r²SCAN predicts that B13CoLu4 (P4/mnc) has a plasma frequency of 2.63 eV, a Fermi velocity v_F (rms) of 3.31 ×10⁵ m/s, a ρ_0λ product of 25.8 ×10⁻¹⁶ Ω m², a minimum plasma frequency of 2.41 eV, a highest plasma frequency ω_p in any direction of 3.01 eV and a product of bulk resistivity and mean free path (ρ_0λ) along the optimal axis of 21.1 ×10⁻¹⁶ Ω m².
r²SCAN predicts that Ni4YZn (F-43m) has a plasma frequency of 3.81 eV, a Fermi velocity v_F (rms) of 3.56 ×10⁵ m/s and a ρ_0λ product of 12.5 ×10⁻¹⁶ Ω m².
r²SCAN predicts that AuMg2 (P-62m) has a plasma frequency of 5.70 eV, a Fermi velocity v_F (rms) of 8.83 ×10⁵ m/s, a ρ_0λ product of 14.1 ×10⁻¹⁶ Ω m², a minimum plasma frequency of 5.53 eV, a highest plasma frequency ω_p in any direction of 6.04 eV and a product of bulk resistivity and mean free path (ρ_0λ) along the optimal axis of 13.6 ×10⁻¹⁶ Ω m².
r²SCAN predicts that CuSc2Si3 (Fmmm) has a plasma frequency of 3.10 eV, a Fermi velocity v_F (rms) of 4.56 ×10⁵ m/s, a ρ_0λ product of 24.8 ×10⁻¹⁶ Ω m², a minimum plasma frequency of 2.87 eV, a highest plasma frequency ω_p in any direction of 3.36 eV and a product of bulk resistivity and mean free path (ρ_0λ) along the optimal axis of 21.2 ×10⁻¹⁶ Ω m².